DFT results

1. Ti8C5 [R-3m, no. 166], -1.5% uniaxial deformation along [0001]: GFN1-xTB (tight binding) volume 11.8 Å³ per atom
2. ordered Sn0.75Ge0.25O2 [Cmmm, no. 65]: GGA-PBE volume 11.9 Å³ per atom